First-principles data

At the r²SCAN on HSE06 geometries level, a Si-on-N antisite defect paired with C replacing N in β-Si₃N₄ (#176) (charge +1, spin 1/2, on the N site with 3 Si at a mean 1.73 Å and the N site with 3 Si at a mean 1.73 Å, about C1 symmetry, nucleus: Si with 1 C at 1.88 Å and 3 Si at 2.21 to 2.32 Å, part of the defect and with the most spin) (remark: this charge is never the stable one) shows a net spin on the atom (in its Voronoi cell) of 0.309 electrons.
At the HSE level, In on Hf's site next to Ta on Hf's site in monoclinic HfO2 (P21/c) (charge -1, spin 1/2, about C1 symmetry, nucleus: Hf with 7 O at 2.04 to 2.24 Å, 3.41 Å from the atom with the most spin) shows a net spin on the atom (in its Voronoi cell) of 0.008 electrons, a net s spin on the atom (in its PAW sphere) of 0.001 electrons and a net d spin on the atom (in its PAW sphere) of 0.007 electrons.